Formula	Space group	Functional	Mean Bader basin volume V_Bader of K [Å3]	Mean Bader basin volume V_Bader of Sr [Å3]	Mean Bader basin volume V_Bader of Ac [Å3]	Mean Bader basin volume V_Bader of S [Å3]
potassium strontium actinium sulfide (KSr₂AcS₄)	P2/m	r²SCAN+rVV10	19.4	19.2	25.4	36.0